Task: estimate the TM result for the (0 0 1) surface of BiO$_{3}$Sc (P2$_{1}$/c) (3.8 Å thin film).
Answer: ionization potential (IP) 5.88 eV

Q: What does DFT (PBEsol) give for a Pd dopant on a Co site (Pd$_{\mathrm{Co}}$) in A15 CoV$_{3}$ (on 1 of 8 sublattice sites)?
A: The substitutional energy is 0.32 eV.

Task: estimate the mBEEF result for a neutral Ba vacancy defect (VBa) in BaGa$_{2}$MgZn$_{2}$ (P-3m1) (supercell size: 24 atoms).
Answer: density of states within about 0.4 eV of the Fermi energy 0.412 states/eV per atom

Q: What does DFT (r2SCAN) give for Br$_{5}$CuLi$_{4}$ (Cm)?
A: The a is 7.098 Å, the lattice parameter b is 12.29 Å and the lattice parameter c is 16.92 Å.

Task: estimate the hybrid DFT (HSE06) result for a Zn dopant on an In site (ZnIn) (site 2 of 2) in BaIn$_{2}$Ir (R3m) (on 1 of 16 sublattice sites).
Answer: density of states within about 0.4 eV of the Fermi energy 0.454 states/eV per atom

Task: estimate the DFT (PBEsol) result for the (0 0 1) surface of CaSbSc (I4/mmm) (16.0 Å thin film).
Answer: density of states within about 0.2 eV of the Fermi energy 1.232 states/eV per atom

Q: What does BEEF-vdW give for In substituting for Ge in MnGaGe (P4/nmm) (1 in 8) (remark: doubtful)?
A: The net spin magnetization integrated over the cell is 18.28 Bohr magnetons.

Task: estimate the r²SCAN+D3(BJ) result for a 2D sheet of Ag$_{2}$Cl$_{6}$Te (R-3) (1 monolayer) (remark: doubtful).
Answer: cleavage energy 0.21 J/m²

Task: estimate the HISS result for a neutral F vacancy defect (VF) (site 2 of 6) in a sheet of As$_{2}$F$_{12}$Mn (supercell size: 45 atoms) (remark: doubtful).
Answer: conduction band minimum below the vacuum level 8.36 eV

Task: estimate the DFT (PBEsol) result for Si substituting for P in Cu3PS4 (I-42m) (1 in 4).
Answer: reflectance at 589 nm 28.41 %, index of refraction n for 589 nm light 3.170, optical extinction coefficient at a wavelength of 589 nm 0.568, index of refraction n for 193 nm light 2.320 and optical extinction coefficient at a wavelength of 193 nm 1.549

Q: What does HSEsol give for a film with its surfaces parallel to the (110) planes of AgTi$_{4}$Zn (thickness ≈ 8 Å, Au substituted for the outermost Ag)?
A: The net spin moment is 0.43 Bohr magnetons per atom.

Q: What does DFT (PBEsol) give for Co$_{2}$Ga$_{4}$Hf$_{3}$ (P-6)?
A: The formation enthalpy is -0.59 eV atom⁻¹.

Task: estimate the DFT (PBEsol) result for neutral Cu on the Te site (Cu$_{\mathrm{Te}}$) in Cu$_{3}$Se$_{2}$Te$_{2}$V (Cmm2) (supercell size: 32 atoms).
Answer: net spin magnetization integrated over the cell 1 Bohr magnetons and highest spin moment of any atom 0.628 Bohr magnetons

Q: What does hybrid DFT (HSE06) give for an In dopant on a Nb site (InNb) in Al$_{2}$CNb$_{3}$ (P4$_{1}$32) (on 1 of 12 sublattice sites)?
A: The theoretical energy separation between the highest filled and lowest empty states is 0.000 eV.

Task: estimate the DFT (PBEsol) result for V substituting for Pt (next to 5 S and 1 Se) in Pt4S3Se3Te2 (P1) (1 in 8).
Answer: density of states within about 0.4 eV of the Fermi energy 0.350 states/eV per atom, spin polarisation near the Fermi level 22.48 %, net spin magnetization integrated over the cell 2.071 Bohr magnetons and highest spin moment of any atom 2.354 Bohr magnetons

Task: estimate the hybrid DFT (HSE06) result for a Cd dopant on a Mg site (CdMg) (next to 4 Au, 4 Ir and 6 Mg) in Au$_{2}$IrMg$_{3}$ (P4/mmm) (on 1 of 12 sublattice sites).
Answer: density of states within about 0.4 eV of the Fermi energy 0.227 states/eV per atom

Task: estimate the HSE12 result for AgPdSr (Imma).
Answer: volume per atom 22.3 Å³ per atom

Task: estimate the DFT (r2SCAN) result for a Ta dopant on a vanadium site (Ta$_{\mathrm{V}}$) in O$_{6}$V$_{2}$W (P4$_{2}$/mnm) (on 1 of 8 sublattice sites).
Answer: a 4.651 Å, lattice parameter c 8.918 Å, average bond length at the dopant site (6 nearest neighbors) 1.982 Å and atomic volume change ΔΩ/Ω$_{0}$ 1.902 %

Task: estimate the hybrid DFT (HSE06) result for the (0 1 0) surface of ordered GaP$_{0.6}$Sb$_{0.4}$ (Imm2) (10.1 Å thin film).
Answer: conduction band minimum below the vacuum level 3.98 eV

Q: What does hybrid DFT (HSE06) give for ClIPb (P3m1)?
A: The theoretical VBM–CBM gap is 3.44 eV.

Q: What does DFT-LDA give for the (1 1 0) surface of AlRhRuSi (F-43m) (10.4 Å thin film) (remark: doubtful: it includes the strain energy of another functional's geometry)?
A: The surface energy is 1.89 J/m².

Q: What does DFT (r2SCAN) give for a neutral O vacancy (site 2 of 5) in PbBAsO5 (P31) (24-atom cell) (remark: doubtful: the result may have an error that comes from the set-up or the analysis)?
A: The avg. 1NN radial relaxation around the defect (+ outward, − inward) is 0.423 Å.

Q: What does SCAN+rVV10 give for a Mn dopant on a Co site (MnCo) in CoRhSnZn (F-43m) (x_Mn = 25%)?
A: The density of states within about 0.4 eV of the Fermi energy is 0.355 states/eV per atom, the spin polarisation near the Fermi level is 1.19 % and the highest spin moment of any atom is 3.835 Bohr magnetons.

Q: What does r²SCAN+SOC give for a Zn dopant on a Ga site (ZnGa) in AuGaNi$_{2}$ (P4/mmm) (on 1 of 8 sublattice sites) (remark: doubtful: the average over energy may be far from the value at the Fermi level itself, and can even change the other way)?
A: The density of states within about 0.4 eV of the Fermi energy is 0.696 states/eV per atom.